Simulation summary

Task: estimate the GGA-PBEsol result for MgZnGa (P63/mmc).
Answer: D(E) averaged from about 0.2 eV below to about 0.2 eV above E$_F$ 0.333 states/eV per atom

Task: estimate the rev-vdW-DF2 result for VSn$_2$Se$_4$Te$_2$ (P3m1, No. 156).
Answer: D(E) averaged from about 0.2 eV below to about 0.2 eV above E$_F$ 0.480 states/eV per atom

Q: What does LDA give for AlIrTiBe (F$\bar{4}$3m, No. 216)?
A: The V/N is 12.8 Å^3/atom.

Task: estimate the rVV10 result for C6H6N2OSe2 (P21) (on the lattice of C6H6N2OS2) (remark: doubtful).
Answer: electron band mass 3.84 m₀

Task: estimate the GGA-PBEsol result for Fe8Rh3Pt2Ni3 (Amm2).
Answer: lattice parameter a 2.614 Å, unit-cell parameter b 5.204 Å, lattice constant c 28.65 Å, ρ$_{calc}$ 11.26 g/cc and average nearest-neighbor distance 2.532 Å

Task: estimate the HSE06 result for Y3Pd2Al (P4/mmm).
Answer: D(E) averaged from about 0.2 eV below to about 0.2 eV above E$_F$ 0.501 states/eV per atom

Q: What does BEEF-vdW give for CoMoW$_2$ (R$\bar{3}$m, No. 166)?
A: The D(E) averaged from about 0.2 eV below to about 0.2 eV above E$_F$ is 0.946 states/eV per atom, the mean magnitude of the group velocity on the Fermi surface is 4.109 10⁵ m/s, the spin polarisation near the Fermi level is -10.19 % and the largest atomic spin magnetic moment is 1.005 Bohr magnetons.

Task: estimate the r²SCAN result for CaTiP2O8 (C2/m) (+3.6% biaxial strain in the (100) plane).
Answer: median of the optical transition energies 8.860 eV and average in-plane stress (tensile positive) 6.489 GPa